DFT results

Compound, System, Functional, Remark, Indium 3d core-level binding energy minus its mean value in the film without defects [eV]
amorphous indium-gallium oxide (3:1 In:Ga), "In atom (neighbours O at 2.10, 2.13, 2.21, 2.24, 2.26 and 2.28 Å; nearest metal In at 3.12 Å), quenched structure 5, no defects", HSE06 ΔSCF on r2SCAN geometries, not checked against measurements; a learned potential made the glass, 0.04